First-principles data

reaction Ru(EtCp)2* → Ru(EtCp)* + (EtCp)* on Al-terminated RuAl(100) precovered with 4.3 C2H5 per nm², supercell area of 1.61 nm² / harmonic transition-state theory on r²SCAN+rVV10//rev-vdW-DF2 (remark: the same calculation in rev-vdW-DF2 missed its lab check on clean surfaces' barriers; the saddle has no imaginary mode on a rigid slab; DFT didn't follow the whole path; may be too fast, as any rise to the separated fragments isn't counted) / log10(k_f/s⁻¹) at 200 °C -15.0 / log10(k_f/s⁻¹) at 300 °C -10.1 / log10(k_f/s⁻¹) at 400 °C -6.7 / log10 of the reactive uptake coefficient at 300 °C, excluding site blocking by the layer -22.3
AlN (aluminium nitride), V(Al)-Ga(Al) pair, charge 0, spin 3/2, about Cs symmetry, nucleus: Ga with 4 N at 1.92 to 1.95 Å, part of the defect, 3.75 Å from the atom with the most spin / PBEsol on HSE06 geometries / ⁶⁹Ga nuclear quadrupole coupling eQV_zz/h -7.89 MHz / net spin within the atom's Voronoi cell 0.002 electrons
o-hafnium(IV) oxide in Pca2_1, no. 29, Sr(Hf), total magnetic moment 1 μB for q = -1 and 0 μB for q = -2 / r2SCAN (remark: one charge is never the lowest (negative U); from an extrapolated curve; such barriers missed their lab check, and real ones can be far lower) / ΔE_b for hole capture, q = -2 (classical, from potential energy curves along the configuration coordinate) 0.07 eV / ΔE_b for h⁺ capture (Marcus), initial charge state -2 0.11 eV
bare β-Si3N4(0001), O atom (bonded to C; O-C 1.14 Å; one of 3 alike) of intact adsorbed Mo(CO)6, coverage 0.67 per nm² / HSE06 ΔSCF on r²SCAN+rVV10 geometries (remark: not checked against measurements; the surface is metastable, as it has a lower form; at best metastable, as a reacted form is lower) / ΔE_B(O 1s) vs. O bonded to C in gas-phase molybdenum hexacarbonyl -0.86 eV
CO_ads → C_ads + O_ads on Mo(110) (Cl precoverage = 8.9 nm⁻²), supercell area of 1.12 nm² / optB88-vdW//rev-vdW-DF2 (remark: the same calculation in rev-vdW-DF2 missed its lab check on clean surfaces' barriers; the barrier may be too high, as the path starts above the reactants' lowest state; any barrier to entering the layer is left out) / transition-state level on the energy profile, with the gas-phase reactant as zero 0.46 eV
OH-containing amorphous SiO2 (OH/Si molar ratio 1/6, cell composition Si36O75H6), reaction Si-O + HBr → Si-Br + H-O of one molecule with one Si-O bond, transition state for attack on a representative 1.59 Å Si–O bond, attacked Si coordinated by 4 O, leaving O by 2 Si at 172° to that bond / r²SCAN+rVV10 (remark: the glass is a bond-switching model; the attacked bond doesn't fully break) / Si–O distance (attacked atom to leaving atom) 1.80 Å / distance between the attacked Si and the Br of the molecule 2.66 Å / interatomic distance between the reacting molecule's Br and the migrating H 3.06 Å / interatomic distance between the departing O and the migrating H 0.99 Å
the aqueous oxidation of the Al-As bond of Al(OH)2(H2O)-AsH2 (a cluster model of AlAs) by Br2, 3 further explicit waters, etchant at 1 mol/L, multistep oxidation / PBE0-D3(BJ)/SMD//B3LYP-D4 (remark: this method missed its lab check; rough, as its top isn't a saddle; the metal has fewer neighbors than in many solids, so may react far more easily than its film; the metal may hold too few waters; ωB97M-V's barriers on metals are below measured ones) / free energy of activation ΔG_act (25 °C, max. rise from reactants or any prior minimum) 1.0 kJ mol⁻¹ / common logarithm of the transition-state theory (TST) rate per bond per second in 1 molar etchant at 25 °C 12.6
Ir(acac)3* ⟶ Ir(CH3C(O)CC(CH3)O)(acac)2* + H* over Ir(211) at a precoverage of 5.5 CH3 nm⁻², 1.82 nm² cell, acac: acetylacetonate / harmonic transition-state theory on rev-vdW-DF2 (remark: this method missed its lab check on clean surfaces' barriers; any barrier to entering the layer is left out; may be too fast, as any rise to the separated fragments isn't counted) / log10 of the reactive uptake coefficient at 300 °C, excluding site blocking by the layer -6.8
oxidation of the Ge–H bond in the SiGe cluster model GeH(SiH3)2–H by ClO⁻ in water, +3 explicit H2O, 1 M etchant, 1-step oxidation / PBE0-D3(BJ)/SMD//B3LYP-D4 (remark: this method missed its lab check; B3LYP-D4 and ωB97M-V disagree, so the saddle may be misplaced; only the oxidant's O transfer was searched, and its Cl transfer may be much faster; ωB97M-V's barriers for Ge and SiGe are far above those from measured etch rates) / free energy of activation ΔG_act (25 °C, max. rise from reactants or any prior minimum) 102.0 kJ mol⁻¹ / common logarithm of the transition-state theory (TST) rate per bond per second in 1 molar etchant at 25 °C -5.1
luzonite Ga3AlAs4 in P-43m, interstitial Cr, an ordered alloy / HSE06 (remark: a lower state may be missing; less sure for a partly filled d or f shell; a charge may not be stable; this method missed its lab check) / (2+/1+) defect level above the top of the valence band 0.02 eV / (2+/1+) defect level below the bottom of the conduction band 1.66 eV
ordered Mg0.5Zn0.5Se in P-4m2, no. 115, Co(i), chemically ordered alloy / HSE06 (remark: a lower state may be missing; less sure for a partly filled d or f shell; the host's gap may be too narrow; this method missed its lab check) / (2+/1+) defect level above the top of the valence band 1.03 eV / (2+/1+) defect level below the bottom of the conduction band 1.91 eV
reaction AlCpCl2* → AlCpCl* + Cl* on Al-terminated NiAl(100) / harmonic transition-state theory on r²SCAN+rVV10//rev-vdW-DF2 (remark: the same calculation in rev-vdW-DF2 missed its lab check on barriers) / log10 of the fraction of gas-phase collisions with the surface that lead to reaction at 300 °C 0.0